Simulation summary

Formula & Symmetry & System & Theory & Result \\
\hline
B3 ZnO & - & +1.6% (110) biaxial strain, out-of-plane dimension fixed & GGA-PBEsol & E_strain 4.515 meV/atom; mean in-plane stress σ∥ (positive = tensile) 4.960 GPa \\
tetragonal lanthanum silver silicide LaAgSi & I41md & +2.4% (001) biaxial strain, out-of-plane dimension fixed & PET-MAD-S 1.6 (machine-learned potential) & E_strain 12.88 meV/atom; mean in-plane stress σ∥ (positive = tensile) 3.462 GPa \\
rhombohedral CNH6F & R3m & biaxial ε∥ = +0.5%, (0001) plane & LDA & E_strain 0.038 meV/atom; mean in-plane stress σ∥ (positive = tensile) 0.240 GPa \\
rhombohedral cadmium mercury zinc sulfide Cd2Hg2ZnS5 & R3m & biaxial ε∥ = -1.5%, (0001) plane & GGA-PBEsol & E_strain 3.283 meV/atom; mean in-plane stress σ∥ (positive = tensile) -1.481 GPa \\
wurtzite InSb & P63mc & +1.5% shear strain between [0001] and [1-100] & GGA-PBEsol & E_strain 0.382 meV/atom; shear stress 0.236 GPa \\
cubic intermetallic Pd7Cd & Fm-3m & uniaxial strain ε = +2.4% along [110] & GFN1-xTB (tight binding) & E_strain 1.109 meV/atom; uniaxial normal stress (compression negative) 1.022 GPa \\
CaWO4 & I41/a & +1.5% uniaxial strain along [001] & r²SCAN & E_strain 0.996 meV/atom; uniaxial normal stress (compression negative) 1.619 GPa \\
trigonal CV2 & P-3m1 & uniaxial strain ε = +1% along [0001] & GFN1-xTB (tight binding) & E_strain 0.969 meV/atom; uniaxial normal stress (compression negative) 1.833 GPa \\